Computed values

Formula & Space group & System & Method & Remark & Result \\
\hline
NiAl(110) (clean surface) & - & surface Al atom (bonded to 6 Ni and 4 Al, and to C of the adsorbate; level with the adsorbate-free surface's top heavy atom; one of 2 alike) beside reacted CF2 (split into CF (on Al and Ni) and F (on Al)), coverage = 1.08/nm2 & r2SCAN+rVV10 & other products may be lower & shortest Al–Ni bond 2.44 Å; longest Al–Ni bond length 2.59 Å; lower end of the Al–Al bond-length range 2.85 Å; longest Al-Al bond distance 2.97 Å; surface–adsorbate Al–C bond length 2.15 Å \\
isolated MgO(100) slab of 6 cation planes built from the B1 (Fm-3m) phase & - & uncovered surfaces & r2SCAN+rVV10 & not checked against measurements; the k-mesh can miss a band edge & ionization energy averaged over both surfaces 5.47 eV; average electron affinity (EA) of the top and bottom surfaces 1.23 eV; computed band-gap energy (counting any surface states) 4.2 eV \\
AlCl3 on the hydrogen-terminated diamond (111) surface (one H per top-layer C atom) & - & molecular adsorbate, areal density 1.14 nm⁻² & RPA+rSE@PBEsol//r2SCAN+rVV10 & not checked against measurements; counts from the monomer, though the vapour can be largely dimers & Ead (negative values indicate attraction to the surface) -0.43 eV \\
SiClOC(CH3)(CHC(CH3)(O))* → SiOC(CH3)(CHC(CH3)(O))* + Cl* on Co/Si-terminated CoSi(100) & - & - & r2SCAN+rVV10//rev-vdW-DF2 & not checked against measurements; the slab's lower magnetic state isn't used & ΔE_rxn (species adsorbed separately) 0.32 eV \\
hydrogen-passivated Ge(100)-2×1 surface with one hydrogen atom on each dimer atom & - & etch step (*Ge)2(*GeH)GeF + HF(g) + H2O(g) → (*Ge)(*GeH)GeF2 + *GeH + H2O(g) (HF breaking the Ge-Ge back bond, with H2O as the proton's relay), cell area 1.28 nm² & r2SCAN+rVV10 & - & Ge-F distance at the transition state (a bond that the reaction forms) 1.82 Å; O-H distance at the transition state (a bond that the reaction forms) 1.00 Å; Ge-H distance at the transition state (a bond that the reaction forms) 1.82 Å; scissile F–H bond length in the transition structure 1.55 Å; scissile O–H bond length in the transition structure 1.24 Å; TS bond distance of the Ge–Ge bond cleaved in the reaction 3.21 Å \\
the reaction CoCl2* + Si* → CoCl* + SiCl* on Si-terminated CoSi2(111) & - & - & harmonic transition-state theory on RPBE//rev-vdW-DF2 & - & log₁₀(k1/s⁻¹), forward step, per site with θ = 1 for each adsorbed reactant, T = 200 °C 6.9; log₁₀(k1/s⁻¹), forward step, per site with θ = 1 for each adsorbed reactant, T = 300 °C 7.9; log₁₀(k1/s⁻¹), forward step, per site with θ = 1 for each adsorbed reactant, T = 400 °C 8.7; base-10 logarithm of the per-site reverse rate constant in s⁻¹ at 300 °C and unit coverages 3.6 \\
amorphous mixed oxide of indium, gallium and zinc in the atomic proportions 1:1:2 & - & O atom (neighbours Ga at 1.87 Å (which has 4 O), Zn at 1.92 Å (3 O), Zn at 2.03 Å (4 O), In at 2.52 Å (6 O); 3.32 Å from the defect) at an O vacancy (charge +1; the missing O was bonded to 2 In and 2 Zn; nearest metals Zn at 1.7 Å, In at 2.3 Å, In at 2.8 Å, Zn at 3.1 Å and Ga at 3.1 Å) & LAK on r2SCAN geometries & a learned potential made the glass; it may ionize in a larger cell; this form is never the stable one in HSE06 & Ns↑ − Ns↓ in the atom's PAW sphere 0.011 electrons; np↑ − np↓ within the atomic PAW sphere 0.074 electrons \\
beta-N4Si3 & - & vacancy–titanium defect pair (V(N)–Ti(Si)), charge -1, on the N site with 3 Si at 1.73 Å, atom: Si with 3 N at 1.78 to 1.81 Å, 1.6 Å from the defect & r2SCAN meta-GGA & the vacancy's electrons may be shared out unevenly & ground-state partial charge on silicon from Bader analysis 1.97 e; Si Bader charge variation ΔQ with respect to the perfect lattice -1.11 e \\
amorphous In-Ga-Zn oxide (In:Ga:Zn = 1:3:6) & - & Zn atom (bonded to 5 O; 3.30 Å from the defect) at an O vacancy holding two H (charge +2; as one H on metal and a hydroxyl; the missing O was bonded to 1 In, 1 Ga and 1 Zn; nearest metals Ga at 2.1 Å, Zn at 2.5 Å, In at 2.7 Å, Zn at 3.3 Å and Ga at 3.5 Å) & HSE06 on r2SCAN geometries & such values missed their lab check; a learned potential made the glass & ⁶⁷Zn quadrupolar coupling constant C_Q 22.7 MHz \\
the reaction HCO* → CH* + O* on Si-terminated TaSi2(10-12) & - & - & optB88-vdW//rev-vdW-DF2 & the same calculation in rev-vdW-DF2 missed its lab check & forward barrier Ea,fwd, referenced to the adsorbed reactant 0.20 eV \\
Cd & P63/mmc & glide on (11-22) with slip vector 1/3[-1-123] & RPBE on r2SCAN geometries & not checked against measurements & unstable stacking energy, atoms relaxed only perpendicular to the fault plane 272 mJ/m² \\
3-layer stack of GaSe in AbbA BccB AbbA stacking & - & site letters run upward through the stack, cations lowercase and anions uppercase & rev-vdW-DF2 & not checked against measurements & average electrostatic potential at the atoms of layer 2 relative to those of layer 1 (layers numbered from the bottom) -15.1 mV; average electrostatic potential at the atoms of layer 3 relative to those of layer 2 (layers numbered from the bottom) 15.1 mV \\
isolated slab with 6 metal-atom layers built from bulk P42/nmc HfO2 in the (101) orientation & - & planes indexed in a 3.6 × 3.6 × 5.2 Å lattice, bare surfaces, 1 magnesium replacing hafnium and 1 oxygen vacancy per 45 Å² cell, dopants in the middle of the film & r2SCAN+rVV10 & not checked against measurements; includes the doped film's leaving its phase; the k-mesh can miss a band edge & ionization energy (IE) on the side with the higher vacuum energy 6.61 eV; ionization energy of the surface with the lower vacuum level 6.47 eV; χ (face with higher E_vac) 2.36 eV; lower-vacuum-level-side electron affinity 2.22 eV; computed band-gap energy (counting any surface states) 4.2 eV \\
BPd3 & Pnma & r2SCAN-relaxed structure, c < a < b & DFT (PBEsol) & - & Fermi velocity averaged over the Fermi surface 5.10 ×10⁵ m/s \\
clean monoclinic ZrO2(001) substrate after SiH4 adsorption & - & molecular adsorbate, areal density 0.93 nm⁻² & HSE06-D3//r2SCAN+rVV10 & not checked against measurements; the surface is metastable, as it has a lower form; at best metastable, as a reacted form is lower in r2SCAN+rVV10; a bond of the surface opens & Ead (negative values indicate attraction to the surface) -1.76 eV \\
interstitial O in amorphous Ga-Zn oxide (Ga:Zn = 1:2) & - & at a site where it rests at charge 0 as a peroxide ion, with O bonded to Ga at 1.95 Å, Zn at 2.07 Å, Zn at 2.25 Å, and O bonded to Zn at 2.07 Å, Zn at 2.09 Å, Fermi level at the conduction band minimum, against ½O2 & DD-PBE0 & a learned potential made the glass; not checked against measurements, and a related check on crystals missed; one site in one model & E_f (q = 0) 0.83 eV; E_f (q = -2) -3.27 eV \\
Rh & Fm-3m & isolated 2.29 nm thick (110) slab, 17-atomic-layer-thick film & r2SCAN meta-GGA & magnetic here, unlike the bulk, perhaps spuriously; functionals differ widely on its moments & highest atom-resolved magnetic moment 0.77 μ_B; minimum atomic magnetic moment m_min (negative when opposite to the largest moment) -0.02 μ_B; net total of the atom-resolved magnetic moments (17-atom cell) 2.56 μ_B \\
InGaZnO4 quenched into the amorphous state at 3 K ps⁻¹ & - & O atom (bonded to 2 Ga and 1 Zn; 2.84 Å from the defect) at an O vacancy holding one H (charge +1; as H on metal; the missing O was bonded to 1 In, 1 Ga and 2 Zn; nearest metals Ga at 1.9 Å, Zn at 2.1 Å, Zn at 2.5 Å, In at 2.6 Å and Ga at 3.5 Å) & LAK on r2SCAN geometries & such values missed their lab check; a learned potential made the glass & ¹⁷O NMR quadrupolar coupling parameter C_Q 3.71 MHz \\
monoclinic HfO2 & - & lanthanum at the hafnium position, defect charge -1, conc. 1E20 cm-3, temp. 300 K, relaxation-time approx., w/o free-carrier scattering & HSE06 (partly with r2SCAN force constants) + T-matrix and Boltzmann transport & the same calculation in r2SCAN missed its lab check on dopants that give free carriers; the defect's scattering is probably a little low; the host's anharmonic force constants fit less well than usual & phonon frequency f_50 at 50% of the accumulated κph 2.2 THz; phonon mean free path (MFP) at which cumulative κ reaches 50% of the total 37 nm \\
CdTe & F-43m & F_Te at the ISF on the (111) plane, net charge +1 e & HSE06 on r2SCAN geometries & not checked against measurements & dopant segregation energy at the site closest to the fault plane, taken from the side of the polar fault with the lower dopant energy, negative values meaning segregation is favored -0.011 eV; minimum segregation energy over sites near the planar fault, for the side of the polar fault on which the defect has the lower energy, negative if bound to the fault -0.021 eV \\
Ag & Fm-3m & Mn on Ag's site at the coherent twin boundary on (111) & RPBE on r2SCAN geometries & not checked against measurements & ΔE_seg (site adjacent to the fault plane, nearest position, negative = segregation favored) 0.002 eV \\
atomic H adsorbed on α-cristobalite SiO2(101) with 2.4 OSiMe3 and 2.4 OH per nm² & - & coverage 0.61 per nm², reacted: CH4 (with CH3 from the surface, unbound) & rev-vdW-DF2//r2SCAN+rVV10 & not checked against measurements; one of several forms of this termination; other products may be lower & reactive adsorption energy relative to the gas-phase molecule (negative = exothermic) -1.28 eV \\
ordered Ga0.125Al0.875N & Cm & zirconium at the aluminum position, atomically ordered alloy, substitution at the 4b Wyckoff site, 4 neighbouring N atoms, average site–N distance 1.89 Å & DD-RSH-CAM & - & nearest-neighbour Zr–N distance, charge state +1 2.02 Å; off-center displacement of Zr (charge state +1) 0.07 Å; nearest-neighbour Zr–N distance, charge state 0 2.03 Å; off-center displacement of Zr (charge state 0) 0.24 Å; nearest-neighbour Zr–N distance, charge state -1 2.14 Å; off-center displacement of Zr (charge state -1) 0.37 Å \\
five-coordinate site of GaF3(01-12) & - & reaction Ga(CH3)* + F* + CH4(g) → Ga(CH3)2* + HF(g) at a top Ga atom (originally bonded to 5 F), 2.01 nm² supercell & HSE06-D3(BJ)//r2SCAN+rVV10 & not checked against measurements; a state may be metastable & ligand-uptake reaction energy 1.61 eV \\
pristine Cu(111) & - & reaction Ru(tmm)(CO)3 → Ru(tmm)(CO)2* + CO* (Ru(tmm)(CO)3 = tricarbonyl(trimethylenemethane)ruthenium) at a full inhibitor layer of 1-octanethiol (bound by OctSH → C8H17S* + ½ H2; 6.1 per nm²), less one molecule per cell,, surface cell area 1.48 nm² & r2SCAN+rVV10 & not checked against measurements; a higher saddle may lie on the way; an unconfirmed saddle; the inhibitors move aside, over an unknown barrier & energy of the transition state with respect to the separated reactants 2.46 eV; activation energy from the adsorbed state 3.04 eV; ΔETS = ETS(with inhibitor) − ETS(without inhibitor), best site on each surface 3.21 eV \\
gaseous InMe3(NCMe)⁺ & - & doublet, cation of: (acetonitrile)trimethylindium & ωB97X-D3(BJ) & - & highest Hirshfeld spin density on any one methyl ligand 0.80; Hirshfeld spin population on the acetonitrile ligand 0.00 \\
gas-phase reaction [Mg(OEt)2]2 → 2 Mg(OEt)2 & - & - & CCSD(T)//PBE0-D3(BJ) & not checked against measurements & enthalpy of dissociation at 298 K 288.1 kJ/mol \\
NH2NH(ads) → NH2(ads) + NH(ads) on Ir(211) & - & - & r2SCAN+rVV10//rev-vdW-DF2 & the same calculation in rev-vdW-DF2 missed its lab check & forward barrier Ea,fwd, referenced to the adsorbed reactant 0.80 eV \\
the reactant complex of the gas-phase abstraction Ni(EtCp)2 + H → Ni(cyclo[C(CH2CH2)CHCHCHCH])(EtCp) + H2 & - & doublet & r2SCAN-D4//ωB97X-D3(BJ) & not checked against measurements & relative enthalpy at 298 K (vs. separated reactants) -123.8 kJ/mol \\
borophosphosilicate glass with three B and two P to 14 Si (modelled as Si28B6P4O75) & - & reaction Si-O + H2 → Si-H + H-O of one molecule with one Si-O bond, at one 1.62 Å bond picked as typical, with the attacked Si bonded to 4 O, and the leaving O to 2 Si at an angle of 143° to the bond, in the product & r2SCAN+rVV10 & the glass is a bond-switching model & QTAIM charge of the attacked Si center 3.13 e; Bader charge q(O) of the leaving atom -1.48 e; Bader effective charge of the attacking H atom from the molecule -0.66 e; Bader charge on the transferred H atom 0.67 e \\
dimer-reconstructed Si(100)-(2×1) surface with each dimer atom capped by one F & - & etch step (*Ge)2SiF2 → the surface without it + SiF2(g) (SiF2 leaving; once the site has reacted with 1 F2; Ge in place of three of the site's Si neighbours), 1.18 nm² supercell & r2SCAN+rVV10 & not checked against measurements & ΔE_rxn (to adsorbed products) 2.55 eV \\
single K adatom on a free-standing pristine 1H-MoSe2 monolayer & - & at the saddle point for penetration through the sheet & r2SCAN+rVV10 & - & distance from the sheet's mid-plane 0.01 Å; Bader charge on the K atom 0.60 e; local magnetic moment on the K atom from Hirshfeld partitioning 0.04 μ_B; net spin moment 1 μ_B; minimum K–Mo distance 2.35 Å; minimum K–Se distance 2.70 Å \\